Computed values

Q: What does r2SCAN+rVV10 give for an O vacancy with 2 La in place of 2 Hf beside it near the interface of amorphous HfO2 on monolayer WS2 (in the amorphous HfO2, 1.1 Å away from interface 1) (remark: one site in one model; a metastable level in HSE06; a nearby site is lower; a lower state of another sort isn't counted; involves a charge at which the stack's own anions bond to each other; the same calculation in HSE06 missed its lab check)?
A: The +2/+1 transition energy above the valence-band top of single-layer WS2 is 0.20 eV.